Simulation summary

According to PBEsol, orthorhombic Zr3GeO8 in Amm2 has a D_calc of 6.016 g/cc, a mean nearest-neighbor separation of 1.965 Å, a lattice constant a of 3.589 Å, a lattice parameter b of 6.887 Å, a unit-cell edge length c of 10.59 Å and a mean distance d_avg of the 4 nearest atoms from the Ge site of 1.904 Å.